crystal	case	method	remark	result
a free-standing (100) film of 6 cation layers cut from monoclinic (P21/c) Hf0.5Zr0.5O2	Hf and Zr in alternate planes, with 1 × (O added as a peroxide) on each face per 27 Å² cell	r²SCAN+rVV10	not checked against measurements	effective coordination number in cation layer 1 (counted from the face with the higher vacuum level) 5.9; effective coordination number in cation layer 2 (counted from the face with the higher vacuum level) 6.7; effective coordination number in cation layer 3 (counted from the face with the higher vacuum level) 6.8; effective coordination number in cation layer 4 (counted from the face with the higher vacuum level) 6.8; effective coordination number in cation layer 5 (counted from the face with the higher vacuum level) 6.7; effective coordination number in cation layer 6 (counted from the face with the higher vacuum level) 6.2
free-standing (0001) film of 12 cation layers cut from layered hexagonal (P63/mmc) AlN	pristine surface, indexed using lattice parameters 3.3, 3.3 and 4.1 Å	r²SCAN+rVV10	not checked against measurements	effective coordination number in cation layer 1 (counted from the surface, mean of both faces) 3.9; effective coordination number in cation layer 2 (counted from the surface, mean of both faces) 4.6; effective coordination number in cation layer 3 (counted from the surface, mean of both faces) 4.7; effective coordination number in cation layer 4 (counted from the surface, mean of both faces) 4.7; effective coordination number in cation layer 5 (counted from the surface, mean of both faces) 4.7; effective coordination number in cation layer 6 (counted from the surface, mean of both faces) 4.7
a free-standing (101) film of 7 cation layers cut from rutile (P42/mnm) SnO2	bare	r²SCAN+rVV10	not checked against measurements	effective coordination number in cation layer 1 (counted from the surface, mean of both faces) 4.8; effective coordination number in cation layer 2 (counted from the surface, mean of both faces) 6.0; effective coordination number in cation layer 3 (counted from the surface, mean of both faces) 6.0; effective coordination number in cation layer 4 (counted from the surface, mean of both faces) 6.0
freestanding (001)-oriented monoclinic ZrO2 (P21/c) thin film with a thickness of 6 cation layers	surface peroxide formed by adding 2 O to each face of the 27 Å² cell	r²SCAN+rVV10	not checked against measurements	effective coordination number in cation layer 1 (counted from the surface, mean of both faces) 6.6; effective coordination number in cation layer 2 (counted from the surface, mean of both faces) 6.4; effective coordination number in cation layer 3 (counted from the surface, mean of both faces) 6.6